r2SCAN run on ruarsite (RuAsS) finished: mean bond length between the S site and its 4 nearest neighbours = 2.340 Å
r2SCAN run on IrSnS (P21/c) finished: mean bond length between the S site and its 4 nearest neighbours = 2.438 Å
r2SCAN run on Ca2MgS3 (Cc) finished: mean bond length between the S site and its 4 nearest neighbours = 2.635 Å